{"formula": "MgZr2O5", "sg": "No. 63", "xc": "GW (G₀W₀@r2SCAN)", "calculated band gap [eV]": 6.9}
{"formula": "Au8Zn2Sb", "sg": "C2/m", "xc": "r²SCAN", "energy of formation [eV/atom]": -0.1}
{"formula": "ZrCrGa5", "sg": "P4/mmm", "xc": "r²SCAN", "energy of formation [eV/atom]": -0.3}
{"formula": "La2Cu3GaSn4", "sg": "No. 115", "xc": "r²SCAN", "interband ε2 (0.5 eV)": 68, "interband ε2 (0.75 eV)": 53, "interband ε2 (1 eV)": 37, "interband ε2 (1.25 eV)": 31, "interband ε2 (1.5 eV)": 27, "interband ε2 (2 eV)": 23}